According to RPBE//rev-vdW-DF2, the reaction Ru(CH2CHCH2)2(cod)* → Ru(CH2CHCH2)2* + cod* on Ru(0001) precovered with 10.1 H per nm² (1.59 nm² cell, cod: 1,5-cyclooctadiene) (remark: the search may have missed a lower arrangement of the layer; DFT didn't follow the whole path) has an apparent activation energy relative to the gas-phase reactant of 2.61 eV. At the optB88-vdW//rev-vdW-DF2 level, the surface reaction HCOOH(ads) → HCO(ads) + OH(ads) on PF3-covered Ir(111) (2.9 PF3 per nm²) (surface cell area 1.03 nm²) (remark: the same calculation in rev-vdW-DF2 missed its lab check on clean surfaces' barriers; any barrier to entering the layer is left out) shows an apparent activation energy relative to the gas-phase reactant of -0.37 eV.